Formula & Symmetry & Case & Functional & Remark & Result \\
\hline
HfCuGa & No. 194 & DFT-r2SCAN optimised crystal structure & PBEsol & the lattice has imaginary phonons at 295 K in one or more functionals & ρ₀λ product along a (constant mean free path approximation) 11.4 ×10⁻¹⁶ Ω m²; ρ₀λ product along c (constant mean free path approximation) 8.46 ×10⁻¹⁶ Ω m²; resistivity-mean free path product ρλ in the constant-λ approximation (from the orientationally averaged conductivity) 10.2 ×10⁻¹⁶ Ω m² \\
amorphous In-Ga-Zn oxide (In:Ga:Zn = 5:1:6) & - & O atom (bonded to 2 In and 1 Zn; to 2 In, 1 Ga and 1 Zn without the defect; 2.67 Å from the defect) at an O vacancy holding one H (charge -1; as H on metal; the missing O was bonded to 1 In, 1 Ga and 2 Zn; nearest metals Zn at 2.0 Å, In at 2.1 Å, Zn at 2.3 Å, Ga at 2.4 Å and Zn at 2.9 Å) & HSE06 on r2SCAN geometries & such values missed their lab check; a learned potential made the glass; it may ionize in a larger cell; metals trap two of the electrons, and in HSE06 such forms are almost never as stable as charge +1 & C_Q (e²qQ/h) of ¹⁷O 5.60 MHz \\
Y/Ta co-substituted Pca2₁ ZrO$_{2}$ (Y on 6.25% of cation sites, Ta on 6.25% of cation sites) & - & zero external stress, single Zr$_{28}$Y$_{2}$Ta$_{2}$O$_{64}$ SQS cell, concerted ferroelectric switching via tetragonal geometry & LDA & the same calculation in r2SCAN+rVV10 missed its lab check; real films switch at far lower fields & intrinsic coercive field for forward switching, from the steepest slope of the energy path 9.9 MV/cm; backward intrinsic coercive field (maximum-slope estimate from the switching path) 10.0 MV/cm \\
interstitial H near the HfO$_{2}$/Si(001) interface & - & 0.3 Å into the Si from interface 1, the upper (001) face of Si against HfO2, bonded to 1 O at charge +1, bonded to 2 Hf at charge -1 & HSE06 & one site in one model & net spin magnetic moment in charge state 0 1 Bohr magnetons; shortest bond length of the H atom, to Si, charge state 0 1.675 angstrom; IAO charge on the hydrogen atom (q = 0) -0.10 e; highest Hirshfeld atomic spin density, on Si, q = 0 0.18 Bohr magnetons \\
(0001) surface of β-Si$_{3}$N$_{4}$ bearing 6.0 NH$_{2}$ and 6.0 NH per square nanometer & - & band of the symmetric N-C stretch of CH3 bonded to N (mixed with the rock of CH3 bonded to N; one mode per cell) at the reacting site after the step N-H* + SiMe2(NMe2)2 → N-SiMe2(NMe2)* + HNMe2, cell covering 1.5 square nanometres & r2SCAN+rVV10 & the product may have lower forms & average length of the bonds undergoing the stretching vibration 1.452 angstrom; Cartesian force constant of the bonded pair projected onto the bond axis 20.6 eV/Å²; relative contribution of the named vibration to the band 43 % \\
electron ionization of gaseous BH$_{2}$(OH$_{2}$) with neutral loss of BH$_{2}$ to leave H$_{2}$O⁺ and 2 free electrons & - & - & CCSD(T)//ωB97X-D3(BJ) & not checked against measurements; the neutral has a lower form & thermochemical threshold at 0 K 13.08 eV \\
Cu atom dissolved interstitially in amorphous Zn$_{2}$SiO$_{4}$ & - & charge state q = +1, lowest-energy site per supercell, averaged over supercells & r2SCAN & this method missed its lab check; a learned potential made the glass & d$_{min}$(Cu–X), X = any neighbouring atom 1.86 angstrom \\
reaction Rh(chd)* → Rh(cyclo[CH2CHCHCHCHCH])* + H* on Rh(211) & - & chd: 1,3-cyclohexadiene & r2SCAN+rVV10//rev-vdW-DF2 & this method puts whole depositions too far uphill; the slab's lower magnetic state isn't used & reaction energy with each species adsorbed separately -0.55 eV \\
Al-doped antipolar orthorhombic Pbca Hf$_{0.5}$Zr$_{0.5}$O$_{2}$ with 18.8% Al on the cation sites and 4.69% charge-compensating O vacancies on the O sites & - & relaxed lattice parameters and positions (zero stress), one Hf$_{13}$Zr$_{13}$Al$_{6}$O$_{61}$ SQS, no configurational averaging & LDA & not checked against measurements & shortest pseudocubic lattice parameter 4.952 angstrom; intermediate edge length of the pseudocubic cell 4.969 angstrom; largest pseudocubic lattice parameter 5.093 angstrom \\
uncovered (0001) face of ruthenium & - & band of the symmetric Ru-N stretch of NH bonded to N and two Ru (mixed with the skeletal bend at NH bonded to N and two Ru; skeletal bend at Ru bonded to N and 9 Ru; one mode per cell) at the reacting site after the step N2H4 → NHNH2* + H* (N2H4 dissociates at a bond to H), cell covering 1.0 square nanometres & r2SCAN+rVV10 & the product may have lower forms & average length of the bonds undergoing the stretching vibration 2.115 angstrom; Cartesian force constant of the bonded pair projected onto the bond axis 6.2 eV/Å²; relative contribution of the named vibration to the band 43 % \\
amorphous Ta2O5 with 4.7 OH per nm² & - & reaction O-H* + MoO2Cl2 → O-MoOCl2(OH)*, 1.27 nm² cell, gas at 10 Pa & transition-state theory on optB88-vdW//r2SCAN+rVV10 & r2SCAN+rVV10 missed its lab check on sticking probabilities; a lower path may exist; a proton moves first, over the path's highest saddle; includes a surface proton's move; one patch of a glass that a learned potential made; other bonds change too; the product can fall back, so it assumes a further step that takes 1 s; the slab has a lower form & log10 of the site-normalised net rate (s⁻¹) at 150 °C, parallel reactions not considered 1.8; log10 of the site-normalised net rate (s⁻¹) at 250 °C, parallel reactions not considered 1.5; log10 of the site-normalised net rate (s⁻¹) at 350 °C, parallel reactions not considered -0.2; log10 of the site-normalised net rate (s⁻¹) at 450 °C, parallel reactions not considered -2.1 \\
polar orthorhombic (Pca21) HfO2 with Mg on 9.38% of the cation sites and compensating vacancies on 4.69% of the O sites & - & stress-free, one quasi-random Hf29Mg3O61 cell, single domain, axis 1 the long one and 3 along the polarization as counted from fluorite & LDA & not checked against measurements & piezoelectric coefficient e$_{31}$ 1.03 C m⁻²; piezoelectric coefficient e$_{32}$ -1.27 C m⁻²; piezoelectric coefficient e$_{15}$ 0.71 C m⁻²; piezoelectric coefficient e$_{24}$ 1.11 C m⁻² \\
diamond cubic Si & - & $\mathrm{S_{Si}}$–$\mathrm{C_{i}}$ pair, charge +1, spin 1/2, about Cs symmetry, nucleus: Si with 1 C at 1.89 Å and 3 Si at 2.35 to 2.43 Å, 1.89 Å from the atom with the most spin & HSE06 & the isotropic part lacks core polarization & ²⁹Si HFC A$_{xx}$ (principal value of smallest magnitude) 30.7 MHz; ²⁹Si hyperfine parameter A$_{2}$ (principal values ordered by magnitude) 30.7 MHz; largest-magnitude principal value of the ²⁹Si hyperfine tensor 33.5 MHz \\
YPtP & No. 187 & DFT-r2SCAN optimised crystal structure & HSE06 & - & Sharvin conductance per unit area through the (0001) plane 0.395 ×10¹⁵ S/m²; Sharvin conductance per unit area through the (10$\bar{1}$0) plane 0.374 ×10¹⁵ S/m²; Sharvin conductance per unit area through the (11$\bar{2}$0) plane 0.370 ×10¹⁵ S/m²; Sharvin conductance per unit area through the (10$\bar{1}$1) plane 0.429 ×10¹⁵ S/m² \\
Co substituting for Si at the Σ9 (221)[1-10] symmetric tilt grain boundary in fluorite CoSi2 & - & lowest-energy configuration, 1.27 nm² per antisite atom & r2SCAN & a lower, rearranged form isn't counted & minimum Co-Si distance from the antisite atom 2.31 angstrom; d$_{min}$(Co-Co) from the antisite atom 2.60 angstrom; Bader charge of the antisite Co atom 0.05 e; Hirshfeld spin moment of the Co antisite atom 1.07 Bohr magnetons; Voronoi atomic volume of the antisite Co atom 11.9 Å3 \\
wurtzite GaN & P63mc & Cu on Ga's site, charge 0, spin 1, about Cs symmetry, nucleus: Ga with 4 N at 1.94 to 1.96 Å, 3.19 Å from the atom with the most spin, mean of 2 alike & HSE06 & the isotropic part lacks core polarization & Fermi contact term for ⁶⁹Ga -22.8 MHz; axial hyperfine coupling constant b of ⁶⁹Ga (with A∥ = a + 2b) 0.86 MHz \\
1T-NiTe$_{2}$ & - & DFT-r2SCAN optimised crystal structure & LAK + Boltzmann transport with a constant relaxation time & the same calculation in r2SCAN missed its lab check on Hall coefficients for a constant mean free path; without dispersion, so weakly bound layers or chains may lie too far apart; a component's sign depends on the scattering that is assumed & ordinary Hall effect (OHE) coefficient in a weak a-axis magnetic field at 295 K (negative for electrons) -1.35 ×10⁻¹⁰ m³/C; normal Hall coefficient at 295 K in a weak magnetic field parallel to c (negative for n-type conduction) -2.42 ×10⁻¹⁰ m³/C; directionally averaged low-field Hall coefficient R$_{0}$ at T = 295 K -1.71 ×10⁻¹⁰ m³/C \\
bare Cu(111) & - & reaction AlMe2(OiPr) → AlMe(OiPr)* + Me* (AlMe2(OiPr) = isopropoxodimethylaluminium) at a full inhibitor layer of butanethiol (bound by BuSH → C4H9S* + ½ H2; 6.1 per nm²), less one molecule per cell,, 1.48 nm² cell, gas at 10 Pa & transition-state theory on optB88-vdW//r2SCAN+rVV10 & not checked against measurements; with estimated vibrations & log10 of the first-order rate constant for reaction of the adsorbed species, in s⁻¹, at 250 °C -2.2 \\
quartz (SiO$_{2}$) & No. 154 & $\mathrm{Cr_{Si}}$ & r2SCAN with HSE06 band edges & less sure for a partly filled d or f shell; a charge may not be stable; an unsure finite-size correction; the host's gap may be too narrow; this method missed its lab check & charge-state transition level (2−/1−) referenced to the VBM 7.53 eV; charge-state transition level (2−/1−) under the CBM 0.26 eV \\
water molecule taken up intact or as two OH groups by an amorphous oxide of indium, gallium and zinc in the atomic ratio 3:1:1 & - & at a site beside a void where it rests at charge 0 as two hydroxyls, with O bonded to In at 2.20 Å, In at 2.21 Å, In at 2.42 Å, and O bonded to Ga at 1.88 Å, In at 2.16 Å & HSE06 (relaxed in HSE06) & a learned potential made the glass; not checked against measurements, and a related check on crystals missed; one site in one model & energy change on splitting the molecule into two hydroxyl groups -0.94 eV \\
lone silver adatom at a close-packed Ag(100) step & - & - & RPBE & - & adatom energy at the step bottom relative to the terrace -0.166 eV \\
ordered Ga$_{0.125}$Al$_{0.875}$N & No. 8 & $\mathrm{Bi_{Ga}}$, ordered alloy & r2SCAN with HSE06 band edges & such peaks were too low in GaN & free-to-bound emission peak (radiative hole capture, initial q = 0) 1.94 eV \\
gas-phase reaction GaH2(NMe2) → GaH3 + MeN=CH2 & - & - & PBE0-D3(BJ) & not checked against measurements & ΔH^‡(298 K), single step 158.4 kJ mol⁻¹; single-step entropy of activation, ΔS‡, at 298 K and 1 bar 4 J/(mol K) \\
Zr-doped Pca21 HfO$_{2}$, 25% of cation sites, with (100)-layered dopants occupying adjacent cation planes in sequence & - & stress-free conditions, Hf$_{24}$Zr$_{8}$O$_{64}$ computational cell, concerted polarization reversal of the whole cell via the tetragonal state & r2SCAN & not checked against measurements & ferroelectric switching barrier 72.5 meV per formula unit; energy difference between the reversed and initial states at fixed dopant positions 0.0 meV per formula unit; half of the polarisation reversal 2P_s along the c-axis 52.2 μC cm⁻² \\